Relaxed structures from a DFT study of these cases:
- an O vacancy with added H near the interface of Hf0.5Zr0.5O2/SiO2 on Si(001)
- an O vacancy near the interface of Hf0.5Zr0.5O2/SiO2 on Si(001)

They can include metastable forms and reference structures, such as a clean host or a free molecule. Learned potentials proposed many of the starting structures, and made any amorphous part.

A periodic cell (H5Hf17O129Si122Zr16, charge +1), relaxed in r2SCAN:
289
Lattice="10.8885 0 0 0 10.8885 0 1.0861 -0.355 38.0228" pbc="T T T"
O 2.895 2.733 0.121
O 8.367 8.104 0.193
Si 4.064 3.87 0.283
Si 9.495 9.276 0.28
Si 1.634 1.74 0.428
Si 2.047 7.062 0.393
Si 4.154 9.388 0.417
Si 7.243 6.974 0.519
Si 7.548 1.811 0.587
Si 9.232 3.588 0.61
Si 2.885 0.062 1.614
Si 0.294 8.171 1.555
Si 8.534 0.035 1.728
Si 5.72 2.81 1.661
Si 3.08 5.477 1.73
Si 8.37 5.396 1.81
Si 5.687 8.213 1.758
Si 0.157 2.784 1.864
Si 4.331 1.393 2.981
Si 9.848 6.809 3.011
Si 1.596 9.548 3.01
Si 1.623 4.171 3.086
Si 4.405 6.815 3.14
Si 7.095 9.586 3.064
Si 9.847 1.308 3.204
Si 6.988 4.119 3.172
Si 5.7 0.051 4.396
Si 3.001 2.756 4.39
Si 2.985 8.209 4.397
Si 8.477 8.186 4.386
Si 0.331 -0.03 4.505
Si 8.419 2.724 4.452
Si 0.287 5.512 4.456
Si 5.719 5.489 4.55
Si 1.686 1.39 5.806
Si 7.059 1.382 5.798
Si 4.331 4.099 5.818
Si 9.811 4.109 5.789
Si 1.65 6.865 5.797
Si 7.137 6.855 5.824
Si 9.818 9.517 5.811
Si 4.364 9.562 5.776
Si 8.452 0.024 7.129
Si 0.3 2.753 7.149
Si 3.041 0.04 7.177
Si 5.725 2.755 7.158
Si 2.999 5.498 7.151
Si 8.482 5.472 7.182
Si 0.298 8.184 7.182
Si 5.75 8.219 7.155
Si 4.408 1.402 8.544
Si 9.811 1.384 8.499
Si 1.654 4.14 8.507
Si 7.096 4.102 8.522
Si 4.39 6.834 8.512
Si 1.671 9.549 8.523
Si 7.127 9.572 8.521
Si 9.844 6.828 8.555
Si 11.162 0.005 9.85
Si 5.803 0.057 9.887
Si 8.455 2.736 9.884
Si 3.053 2.817 9.853
Si 0.313 5.468 9.91
Si 5.755 5.479 9.881
Si 3.057 8.205 9.889
Si 8.48 8.208 9.892
Si 1.662 1.415 11.093
Si 9.795 4.115 11.235
Si 7.113 6.846 11.239
Si 4.479 9.563 11.221
Si 7.14 1.382 11.318
Si 4.423 4.138 11.286
Si 1.692 6.84 11.252
Si 9.825 9.557 11.292
Si 3.091 0.128 12.402
Si 11.172 2.684 12.477
Si 3.084 5.54 12.638
Si 8.461 5.51 12.615
Si 11.222 8.193 12.619
Si 8.46 -0.018 12.725
Si 5.796 2.779 12.67
Si 5.833 8.217 12.655
Si 1.807 9.637 13.741
Si 1.658 4.058 13.757
Si 4.411 1.353 13.93
Si 9.892 1.35 13.978
Si 9.859 6.837 14.011
Si 7.128 4.17 14.055
Si 4.407 6.949 14.054
Si 7.177 9.493 14.205
Si 2.756 2.521 15.098
Si 11.059 5.179 15.123
Si 0.691 0.197 15.164
Si 8.816 3.003 15.229
Si 3.492 8.849 15.163
Si 5.276 10.463 15.217
Si 5.974 5.809 15.362
O 1.697 1.395 15.646
Si 8.39 7.85 15.594
O 9.96 4.083 15.74
O 7.179 6.791 15.889
H 0.964 5.798 16.208
O 3.2 3.301 16.462
H 5.485 -0.012 16.636
O 8.179 2.292 16.567
O 11.349 10.219 16.552
O 5.168 5.423 16.737
O 2.811 8.811 16.681
O 9.07 8.068 17.114
Si 1.498 9.347 17.46
Si 2.698 3.371 17.989
O 10.131 5.831 18.018
O 0.704 8.037 17.962
Si 7.923 2.799 18.075
O 6.649 3.785 18.091
O 1.186 3.988 18.11
Si 5.378 4.776 18.189
Si 10.119 7.436 18.195
O 2.627 1.889 18.611
O 9.349 3.401 18.605
O 3.937 4.182 18.703
Si 10.618 4.438 18.69
O 1.979 10.217 18.743
O 7.428 1.589 19.006
O 5.866 5.858 19.31
Si 1.988 0.741 19.523
O 9.848 7.736 19.805
O 11.335 1.133 19.918
O 6.43 10.184 19.903
Si 7.36 0.593 20.254
O 10.831 4.687 20.273
O 8.932 0.158 20.485
Si 6.373 5.636 20.827
O 2.852 0.638 20.876
Si 10.213 0.97 21.043
O 7.82 4.97 21.091
Si 10.27 7.26 21.321
Hf 5.588 9.14 21.31
O 6.444 7.184 21.428
O 3.736 8.324 21.53
O 6.84 1.213 21.646
O 5.229 4.733 21.568
O 2.819 5.872 21.607
Zr 9.664 4.504 21.837
O 1 7.831 21.779
H 9.1 9.252 21.76
O 9.929 2.375 21.862
O 2.976 3.259 22.2
Si 3.756 4.667 22.183
Si 2.587 7.376 22.152
O 10.66 0.092 22.343
O 9.52 8.528 22.267
O 4.759 10.537 22.636
Hf 3.142 1.153 22.727
O 7.018 9.408 22.697
O 11.282 4.838 23.143
O 2.234 10.105 23.298
Zr 7.26 7.414 23.409
O 1.435 1.897 23.526
Zr 11.329 9.355 23.462
Hf 6.488 0.649 23.553
O 4.878 1.964 23.714
O 3.695 4.928 23.824
O 2.734 7.566 23.795
Hf 10.312 1.624 23.931
O 8.956 4.482 23.939
O 6.667 5.454 23.89
O 8.282 1.81 23.975
O 5.4 7.694 24.133
Hf 1.807 3.853 24.169
Zr 4.024 9.325 24.226
O 11.189 7.777 24.749
O 10.576 -0.176 24.845
Zr 10.228 5.869 24.842
O 8.566 7.403 24.892
Zr 7.427 3.552 24.966
O 5.911 10.103 25.016
Hf 5.053 5.884 25.082
O 3.464 0.333 25.159
O 10.95 3.051 25.279
O 1.236 5.438 25.527
O 6.541 1.572 25.601
Zr 4.491 2.132 25.802
O 5.515 3.987 25.773
O 2.658 3.004 25.863
Hf 1.937 7.286 26.067
O 3.455 8.744 26.102
O 3.616 6.09 26.484
O 6.574 6.294 26.491
O 8.522 9.718 26.557
O 9.655 5.959 26.724
Zr 6.68 10.615 26.826
O 7.887 3.7 26.891
Hf 8.196 7.564 26.945
Hf 10.377 10.463 26.934
O 1.354 0.79 27
O 1.079 9.111 26.955
O 9.844 1.497 27.104
Zr 2.883 10.453 27.057
Hf 0.845 2.731 27.187
O 4.659 0.751 27.41
O 6.456 8.751 27.682
Zr 6.449 4.879 27.983
O 1.738 6.834 28.095
O 9.824 7.889 28.195
O 7.222 1.093 28.267
O 4.878 3.527 28.336
O 10.315 3.909 28.269
O 2.207 3.707 28.352
Hf 8.791 2.498 28.471
Zr 3.241 5.463 28.515
O 7.936 6.128 28.69
Hf 9.877 5.826 28.909
O 5.1 6.332 28.921
O 2.652 9.655 28.999
O 10.475 10.331 28.976
Zr 11.592 8.496 29.102
Zr 5.548 1.821 29.285
O 11.704 1.868 29.467
O 7.229 3.465 29.478
Hf 5.694 8.269 29.505
O 5.335 10.417 29.744
O 3.649 1.459 29.936
O 11.02 6.897 30.241
Hf 2.283 2.934 30.282
O 9.164 1.869 30.36
O 2.825 5.06 30.407
O 7.301 8.156 30.497
Hf 3.537 10.324 30.628
Zr 10.807 0.491 30.72
O 9.498 4.659 30.825
O 4.328 8.429 30.986
O 11.681 9.351 31.008
O 5.774 2.499 31.314
Zr 7.854 3.235 31.523
O 1.913 0.84 31.7
O 0.994 3.666 31.741
O 3.448 3.351 32.138
Si 10.523 4.484 32.059
Si 7.652 8.396 32.057
O 7.025 4.956 32.171
O 9.117 7.841 32.312
Hf 11.108 7.842 32.282
O 9.817 0.149 32.435
O 2.345 7.192 32.358
O 7.418 9.954 32.394
Si 4.778 2.582 32.609
Zr 2.468 5.16 32.578
O 7.704 1.7 32.748
O 11.167 5.792 32.739
O 3.161 9.821 32.784
O 6.444 7.603 32.897
O 4.224 1.093 32.972
Si 8.328 0.247 33.057
Si 2.707 0.462 33.096
O 4.687 5.937 33.063
Hf 4.01 7.937 33.074
O 9.703 3.569 33.154
Si 6.336 5.943 33.222
O 5.4 3.306 33.927
O 11.164 8.718 34.041
O 1.9 0.768 34.421
O 2.393 5.209 34.529
O 7.161 5.829 34.62
O 8.173 0.051 34.668
Si 9.947 3.424 34.825
O 3.362 7.624 34.916
O 11.477 2.87 35.147
O 8.752 2.494 35.342
O 9.231 7.467 35.338
O 3.452 2.56 35.402
O 9.61 4.905 35.363
Si 1.932 1.955 35.545
Si 5.081 2.813 35.475
Si 10.724 8.143 35.482
O 6.157 1.581 35.636
Si 8.466 6.057 35.585
Si 2.404 6.461 35.566
Si 7.765 1.242 35.688
O 11.782 6.973 35.84
O 5.431 3.844 36.687
O 10.809 9.245 36.695
O 1.874 1.278 37.011
O 2.867 5.907 37.013
O 7.874 5.995 37.091
O 8.146 0.796 37.177
H 5.89 9.597 37.225
H 10.795 3.657 37.299
O 4.164 7.891 37.954

A periodic cell (H5Hf17O129Si122Zr16, charge +1), relaxed in r2SCAN:
289
Lattice="10.8885 0 0 0 10.8885 0 1.0861 -0.355 38.0228" pbc="T T T"
O 2.89 2.73 0.118
O 8.358 8.104 0.183
Si 4.064 3.862 0.28
Si 9.494 9.269 0.27
Si 1.632 1.734 0.433
Si 2.044 7.055 0.382
Si 4.146 9.386 0.412
Si 7.239 6.972 0.519
Si 7.546 1.812 0.601
Si 9.228 3.59 0.613
Si 0.292 8.167 1.549
Si 2.883 0.06 1.617
Si 8.538 0.032 1.727
Si 5.716 2.812 1.667
Si 3.08 5.477 1.724
Si 8.366 5.399 1.813
Si 5.682 8.215 1.754
Si 0.155 2.786 1.864
Si 4.325 1.396 2.985
Si 9.843 6.814 3.012
Si 1.588 9.549 3.008
Si 1.619 4.177 3.085
Si 4.399 6.82 3.137
Si 7.09 9.59 3.061
Si 9.843 1.312 3.205
Si 6.981 4.126 3.175
Si 5.696 0.058 4.397
Si 2.995 2.764 4.392
Si 2.979 8.215 4.396
Si 8.471 8.194 4.387
Si 0.327 -0.023 4.506
Si 8.414 2.732 4.452
Si 0.283 5.52 4.456
Si 5.712 5.499 4.551
Si 1.678 1.4 5.808
Si 7.052 1.393 5.8
Si 4.323 4.111 5.819
Si 9.803 4.12 5.789
Si 1.642 6.876 5.799
Si 7.129 6.867 5.826
Si 9.81 9.529 5.813
Si 4.357 9.572 5.776
Si 8.445 0.038 7.131
Si 3.034 0.053 7.179
Si 0.293 2.766 7.151
Si 5.719 2.769 7.16
Si 2.992 5.511 7.153
Si 8.475 5.485 7.184
Si 0.291 8.198 7.184
Si 5.742 8.233 7.157
Si 4.399 1.419 8.545
Si 9.802 1.401 8.503
Si 7.088 4.119 8.526
Si 1.643 4.158 8.511
Si 4.38 6.85 8.514
Si 1.662 9.565 8.527
Si 7.117 9.59 8.523
Si 9.835 6.846 8.557
Si 11.153 0.024 9.855
Si 5.796 0.079 9.889
Si 3.043 2.835 9.854
Si 8.447 2.756 9.89
Si 0.302 5.488 9.915
Si 5.746 5.498 9.884
Si 3.049 8.222 9.893
Si 8.471 8.229 9.894
Si 1.65 1.438 11.098
Si 9.783 4.139 11.245
Si 7.102 6.871 11.24
Si 4.47 9.586 11.221
Si 7.13 1.405 11.325
Si 4.411 4.158 11.289
Si 1.68 6.861 11.256
Si 9.812 9.58 11.298
Si 3.08 0.15 12.402
Si 11.165 2.711 12.486
Si 8.446 5.539 12.622
Si 3.072 5.561 12.642
Si 11.21 8.218 12.624
Si 8.449 0.007 12.736
Si 5.784 2.804 12.675
Si 5.827 8.247 12.656
Si 1.79 9.669 13.744
Si 1.649 4.082 13.772
Si 4.399 1.372 13.93
Si 9.88 1.383 13.987
Si 9.845 6.868 14.017
Si 4.393 6.984 14.043
Si 7.104 4.207 14.061
Si 7.167 9.518 14.22
Si 2.754 2.543 15.107
Si 11.044 5.211 15.128
Si 0.679 0.229 15.174
Si 8.794 3.04 15.226
Si 3.468 8.87 15.166
Si 5.257 10.483 15.225
Si 5.951 5.857 15.368
Si 8.388 7.878 15.617
O 1.69 1.422 15.66
O 9.939 4.12 15.745
O 7.172 6.819 15.891
H 0.938 5.84 16.214
O 3.229 3.315 16.465
H 5.464 0.014 16.642
O 8.137 2.333 16.556
O 11.334 10.241 16.554
O 5.119 5.529 16.743
O 2.775 8.805 16.677
O 9.059 8.083 17.141
Si 1.483 9.375 17.47
Si 2.714 3.417 17.988
O 6.672 3.94 18.035
O 0.678 8.095 18.022
Si 7.886 2.881 18.051
O 1.192 4.023 18.066
O 10.143 5.87 18.069
Si 5.369 4.882 18.192
Si 10.097 7.477 18.254
O 2.641 1.951 18.641
O 9.338 3.428 18.571
O 3.941 4.248 18.702
Si 10.623 4.444 18.666
O 2.008 10.271 18.717
O 7.303 1.724 18.995
O 5.848 5.961 19.32
Si 2 0.779 19.523
O 11.347 1.155 19.92
O 9.797 7.776 19.853
O 6.345 10.316 19.878
Si 7.311 0.704 20.227
O 10.848 4.594 20.263
O 8.888 0.295 20.377
Si 6.384 5.763 20.838
O 2.871 0.656 20.871
Si 10.192 0.97 21.012
O 7.815 5.037 21.054
Hf 5.525 9.196 21.23
O 6.508 7.346 21.369
Si 10.191 7.278 21.38
O 3.708 8.319 21.454
O 6.821 1.324 21.638
O 5.225 4.849 21.554
O 2.766 5.87 21.625
Zr 9.649 4.51 21.771
O 0.981 7.836 21.776
O 9.932 2.356 21.889
Si 2.565 7.394 22.124
O 2.997 3.291 22.234
Si 3.767 4.71 22.187
O 10.649 0.056 22.293
O 9.514 8.346 22.483
O 7.012 9.618 22.599
O 4.737 10.525 22.626
Hf 3.143 1.122 22.736
O 11.179 4.79 23.19
Zr 7.486 7.793 23.288
O 2.215 10.096 23.307
Zr 11.269 9.283 23.41
Hf 6.497 0.657 23.5
O 1.464 1.905 23.539
O 6.739 5.84 23.538
H 7.51 5.215 23.616
O 4.868 1.914 23.722
O 3.732 4.981 23.828
O 2.737 7.578 23.775
Hf 10.375 1.541 23.87
O 8.348 1.642 24.031
O 8.76 4.494 23.984
Hf 1.827 3.872 24.139
O 5.444 7.767 24.092
Zr 4.04 9.315 24.218
Zr 10.212 5.866 24.843
O 11.204 7.734 24.791
O 10.591 10.655 24.835
O 8.553 7.418 24.942
Hf 5.195 5.929 25.002
O 5.973 10.093 25.001
O 3.505 0.347 25.182
Zr 7.665 3.243 25.237
O 10.896 3.03 25.259
O 5.762 3.93 25.354
O 1.245 5.414 25.524
O 6.575 1.51 25.679
Zr 4.538 2.17 25.789
O 2.684 3.011 25.813
Hf 1.989 7.274 26.004
O 3.489 8.745 26.107
O 3.726 6.067 26.4
O 6.65 6.151 26.487
O 8.54 9.685 26.603
O 9.635 5.875 26.725
Zr 6.679 10.554 26.836
Hf 10.401 10.443 26.919
O 1.357 0.79 26.986
Hf 8.221 7.534 26.96
O 1.115 9.1 26.953
Zr 2.903 10.459 27.039
O 9.835 1.482 27.113
Hf 0.837 2.722 27.137
O 7.926 3.628 27.122
O 4.696 0.723 27.412
O 6.453 8.662 27.659
O 1.808 6.806 28.046
O 4.994 3.429 28.094
Zr 6.513 4.89 28.111
O 9.884 7.83 28.161
O 7.28 1.021 28.308
O 2.254 3.633 28.309
O 10.368 3.865 28.299
Zr 3.253 5.413 28.434
Hf 8.861 2.417 28.591
O 7.981 6.132 28.765
Hf 9.922 5.782 28.912
O 5.112 6.279 28.936
O 2.67 9.65 29
O 10.497 10.294 28.973
Zr 11.634 8.469 29.076
Zr 5.589 1.772 29.249
O 11.679 1.83 29.492
Hf 5.692 8.251 29.502
O 7.234 3.386 29.554
O 5.353 10.387 29.725
O 3.674 1.448 29.917
O 11.08 6.851 30.214
Hf 2.281 2.896 30.262
O 2.859 5.002 30.344
O 9.179 1.807 30.475
O 7.297 8.16 30.491
Hf 3.552 10.313 30.625
Zr 10.83 0.426 30.752
O 9.505 4.614 30.821
O 4.333 8.414 30.98
O 11.699 9.307 31
O 5.783 2.436 31.324
Zr 7.85 3.177 31.589
O 1.929 0.803 31.697
O 1.011 3.643 31.732
O 3.456 3.315 32.121
Si 10.531 4.447 32.055
Si 7.662 8.361 32.055
O 7.03 4.921 32.178
O 2.358 7.154 32.334
O 9.127 7.791 32.278
Hf 11.12 7.8 32.27
O 7.435 9.91 32.427
O 9.838 0.083 32.472
Si 4.778 2.541 32.606
Zr 2.483 5.126 32.556
O 11.173 5.758 32.73
O 7.708 1.642 32.808
O 3.161 9.785 32.784
O 6.451 7.564 32.885
O 4.223 1.055 32.979
Si 8.35 0.193 33.097
Si 2.711 0.424 33.103
O 4.69 5.904 33.054
Hf 4.014 7.905 33.065
O 9.713 3.536 33.158
Si 6.338 5.91 33.224
O 5.4 3.274 33.921
O 11.169 8.676 34.027
O 1.896 0.74 34.421
O 2.399 5.183 34.505
O 7.156 5.803 34.625
O 8.195 0.001 34.709
Si 9.953 3.396 34.833
O 3.358 7.597 34.9
O 11.485 2.849 35.149
O 8.764 2.459 35.347
O 9.231 7.44 35.326
O 3.458 2.528 35.397
O 9.604 4.877 35.361
Si 1.936 1.928 35.547
Si 5.087 2.784 35.472
Si 10.726 8.112 35.473
O 6.164 1.553 35.63
Si 8.465 6.032 35.587
Si 2.403 6.431 35.552
Si 7.772 1.212 35.7
O 11.779 6.935 35.826
O 5.436 3.82 36.679
O 10.817 9.219 36.68
O 1.876 1.257 37.014
O 2.873 5.891 37.002
O 7.875 5.982 37.092
O 8.136 0.788 37.198
H 5.879 9.597 37.219
H 10.786 3.656 37.299
O 4.157 7.889 37.943

A periodic cell (H5Hf17O129Si122Zr16, net moment 1 μB), relaxed in r2SCAN:
289
Lattice="10.8885 0 0 0 10.8885 0 1.0861 -0.355 38.0228" pbc="T T T"
O 2.89 2.738 0.153
O 8.354 8.116 0.21
Si 4.064 3.87 0.286
Si 9.494 9.276 0.267
Si 1.627 1.742 0.432
Si 2.039 7.056 0.375
Si 4.144 9.392 0.417
Si 7.234 6.978 0.512
Si 7.544 1.811 0.578
Si 9.225 3.591 0.611
Si 0.287 8.165 1.546
Si 2.874 0.063 1.618
Si 8.53 0.036 1.721
Si 5.716 2.806 1.66
Si 3.071 5.48 1.726
Si 8.356 5.398 1.808
Si 5.676 8.214 1.755
Si 0.145 2.784 1.867
Si 4.321 1.395 2.981
Si 9.835 6.812 3.007
Si 1.58 9.546 3.005
Si 1.61 4.176 3.083
Si 4.389 6.82 3.137
Si 7.084 9.591 3.057
Si 9.831 1.31 3.204
Si 6.975 4.121 3.17
Si 5.685 0.052 4.393
Si 2.984 2.759 4.387
Si 2.967 8.211 4.396
Si 8.46 8.188 4.382
Si 0.314 -0.03 4.502
Si 8.402 2.727 4.451
Si 0.27 5.514 4.454
Si 5.7 5.491 4.545
Si 1.666 1.392 5.802
Si 7.039 1.387 5.797
Si 4.311 4.104 5.815
Si 9.79 4.112 5.787
Si 1.629 6.87 5.795
Si 7.117 6.858 5.82
Si 9.797 9.521 5.809
Si 4.345 9.566 5.773
Si 8.429 0.027 7.126
Si 0.277 2.753 7.145
Si 2.975 5.5 7.148
Si 3.018 0.043 7.175
Si 5.702 2.759 7.156
Si 8.458 5.474 7.18
Si 0.276 8.187 7.181
Si 5.726 8.221 7.152
Si 4.38 1.409 8.541
Si 9.786 1.387 8.498
Si 1.626 4.144 8.503
Si 7.069 4.107 8.522
Si 4.362 6.838 8.509
Si 1.645 9.553 8.523
Si 7.1 9.578 8.516
Si 9.817 6.833 8.553
Si 3.02 2.82 9.85
Si 11.133 0.007 9.852
Si 5.773 0.061 9.882
Si 8.427 2.737 9.883
Si 0.283 5.47 9.907
Si 5.724 5.484 9.88
Si 3.028 8.206 9.889
Si 8.451 8.215 9.888
Si 1.628 1.422 11.095
Si 9.763 4.12 11.235
Si 7.08 6.857 11.232
Si 4.448 9.571 11.216
Si 7.108 1.383 11.316
Si 4.383 4.145 11.282
Si 1.657 6.842 11.251
Si 9.792 9.559 11.295
Si 3.053 0.129 12.399
Si 11.136 2.69 12.482
Si 3.043 5.545 12.642
Si 8.426 5.521 12.606
Si 11.185 8.19 12.623
Si 8.423 -0.019 12.729
Si 5.755 2.782 12.657
Si 5.803 8.23 12.652
Si 1.765 9.641 13.74
Si 1.617 4.062 13.769
Si 4.378 1.353 13.919
Si 9.849 1.355 13.98
Si 7.076 4.188 14.03
Si 9.818 6.836 14.018
Si 4.365 6.974 14.041
Si 7.149 9.488 14.219
Si 2.721 2.514 15.091
Si 11.005 5.172 15.137
Si 0.644 0.191 15.169
Si 8.745 3.011 15.206
Si 3.452 8.869 15.171
Si 5.246 10.471 15.215
Si 5.921 5.824 15.345
O 1.658 1.389 15.624
Si 8.362 7.836 15.626
O 9.886 4.084 15.734
O 7.135 6.782 15.893
H 0.892 5.796 16.228
O 8.045 2.296 16.509
O 3.166 3.27 16.46
H 5.452 0.006 16.63
O 11.308 10.22 16.553
O 5.067 5.442 16.689
O 2.782 8.85 16.686
O 9.043 8.037 17.133
Si 1.458 9.357 17.481
O 0.684 8.018 17.923
Si 7.756 2.776 18.019
Si 2.604 3.34 17.975
O 1.062 3.894 18.005
O 6.517 3.818 18.072
O 10.101 5.826 18.087
Si 5.235 4.806 18.153
Si 10.102 7.44 18.249
O 2.618 1.876 18.625
O 9.141 3.465 18.56
O 3.797 4.234 18.673
Si 10.534 4.373 18.681
O 1.92 10.228 18.761
O 7.23 1.582 18.936
O 5.721 5.908 19.259
Si 1.97 0.745 19.573
O 9.853 7.811 19.824
O 11.34 1.198 19.944
H 8.015 4.544 19.886
O 6.441 10.161 19.907
Si 7.323 0.614 20.229
O 10.777 4.445 20.247
O 8.924 0.347 20.356
O 7.762 4.901 20.757
Si 6.273 5.686 20.756
O 2.845 0.618 20.907
Si 10.191 1.038 21.056
O 6.539 7.156 21.387
Si 10.275 7.282 21.359
Hf 5.661 9.116 21.351
O 6.801 1.233 21.618
O 5.252 4.73 21.561
O 2.858 5.851 21.619
O 3.81 8.284 21.602
O 1.07 7.844 21.789
O 9.929 2.422 21.913
Zr 9.829 4.626 21.979
O 3.002 3.232 22.222
Si 3.774 4.638 22.21
Si 2.618 7.354 22.185
O 10.625 0.125 22.332
O 9.59 8.348 22.446
O 4.787 10.509 22.632
O 7.106 9.454 22.681
Hf 3.139 1.081 22.79
O 11.388 4.938 23.161
Zr 7.583 7.492 23.325
O 2.227 10.019 23.308
Zr 11.224 9.321 23.416
Hf 6.521 0.617 23.536
O 1.45 1.897 23.543
O 4.907 1.945 23.718
O 3.772 4.889 23.843
O 2.817 7.467 23.837
Hf 10.307 1.648 23.92
O 6.82 5.37 23.91
O 8.274 1.734 23.962
O 5.528 7.677 24
O 9.116 4.282 24.052
Hf 1.866 3.832 24.225
Zr 4.074 9.242 24.175
O 10.558 -0.17 24.836
O 11.247 7.757 24.775
Zr 10.239 5.87 24.911
Zr 7.466 3.52 24.954
Hf 5.188 5.928 25.01
O 8.601 7.429 24.997
O 5.939 10.087 25.013
O 3.486 0.333 25.114
O 11.034 3.033 25.308
O 6.574 1.558 25.622
O 1.261 5.417 25.576
Zr 4.548 2.139 25.787
O 5.565 3.997 25.799
O 2.714 3.003 25.889
Hf 2.009 7.277 26.018
O 3.525 8.734 26.079
O 3.701 6.066 26.448
O 6.603 6.315 26.508
O 8.549 9.724 26.606
O 9.663 5.948 26.786
Zr 6.703 10.615 26.811
O 7.916 3.69 26.91
O 1.124 9.109 26.937
Hf 10.422 10.462 26.903
O 1.384 0.789 26.997
Hf 8.205 7.58 27.003
Zr 2.921 10.452 26.992
O 9.872 1.493 27.112
Hf 0.871 2.724 27.203
O 4.679 0.748 27.402
O 6.46 8.76 27.698
Zr 6.466 4.862 27.948
O 1.816 6.856 28.079
O 9.858 7.884 28.229
O 7.238 1.08 28.281
O 4.898 3.521 28.348
O 10.336 3.898 28.303
O 2.228 3.718 28.355
Hf 8.802 2.493 28.455
Zr 3.284 5.471 28.462
O 7.942 6.113 28.72
Hf 9.885 5.819 28.927
O 5.12 6.339 28.926
O 2.702 9.654 28.963
O 10.528 10.328 28.967
Zr 11.648 8.489 29.072
Zr 5.566 1.809 29.282
O 0.855 1.868 29.475
O 7.242 3.451 29.487
Hf 5.693 8.268 29.501
O 5.339 10.425 29.766
O 3.667 1.465 29.953
O 11.071 6.893 30.244
Hf 2.32 2.955 30.271
O 9.194 1.87 30.362
O 2.864 5.071 30.396
O 7.309 8.169 30.488
Hf 3.527 10.325 30.61
Zr 10.837 0.492 30.694
O 9.512 4.662 30.852
O 4.336 8.434 30.998
O 11.759 9.352 30.99
O 5.802 2.485 31.33
Zr 7.876 3.23 31.501
O 1.937 0.842 31.714
O 1.024 3.683 31.736
Si 7.676 8.407 32.041
O 3.477 3.363 32.141
Si 10.552 4.492 32.07
O 7.052 4.95 32.177
Hf 11.139 7.85 32.245
O 9.145 7.858 32.29
O 9.85 0.129 32.424
O 2.366 7.209 32.364
O 7.439 9.961 32.399
Zr 2.496 5.177 32.537
Si 4.8 2.59 32.613
O 11.191 5.805 32.744
O 7.751 1.708 32.761
O 3.194 9.832 32.807
O 6.48 7.607 32.894
Si 8.365 0.248 33.045
O 4.241 1.117 33.022
Si 2.732 0.47 33.103
O 4.713 5.949 33.055
Hf 4.036 7.951 33.062
O 9.749 3.572 33.176
Si 6.36 5.949 33.209
O 5.417 3.322 33.937
O 11.185 8.713 34.03
O 1.916 0.775 34.43
O 2.421 5.207 34.509
O 7.176 5.833 34.62
O 8.209 0.055 34.665
Si 9.973 3.431 34.833
O 3.39 7.626 34.92
O 11.5 2.881 35.18
O 9.25 7.466 35.344
O 8.783 2.498 35.365
O 3.473 2.56 35.434
O 9.625 4.906 35.387
Si 1.951 1.958 35.548
Si 5.1 2.816 35.471
Si 2.427 6.456 35.539
Si 10.748 8.137 35.461
O 6.182 1.589 35.638
Si 8.48 6.059 35.578
Si 7.79 1.245 35.674
O 11.806 6.972 35.839
O 5.443 3.837 36.701
O 10.819 9.235 36.69
O 1.88 1.276 37.019
O 2.879 5.9 37.001
O 7.875 6.004 37.086
O 8.151 0.791 37.174
H 5.88 9.606 37.229
H 10.801 3.669 37.31
O 4.153 7.897 37.962
